cubic double perovskite Ba2YNbO6 by HSE06 with spin-orbit coupling where it matters, at 300 K => electron density-of-states effective mass (HSE06) 2.67 m_0
orthorhombic Y2Zn3Ge (space group Pmc21) by r2SCAN => shear modulus of elasticity 59 GPa, Young's modulus 141 GPa
FeCoSi2 (space group P21), (10-2) surface by r2SCAN => surface energy γ 2.26 J/m²
PbCl2-type ZrSb2(210) surface by r2SCAN => work function 4.37 eV
AuSi (space group Cmcm), compare: mixture by LDA against the same mixture relaxed again => LDA energy relative to the mixture of competing phases -17 meV per atom
tetragonal K2ZnSnTe4(110) surface (space group I-42m) by r²SCAN+rVV10 => surface energy γ 0.31 J/m²
tetragonal Sm16Zn7AlSb32 (space group I-42m) by r²SCAN+rVV10 (remark: 4f moments left out) => magnetic moment per atom 0.00 μB per atom
orthorhombic Ho4O4S3 (space group Amm2) by r²SCAN+rVV10 => ρ_calc 7.55 g/cm3, E_compound − E_competing phases 24 meV per atom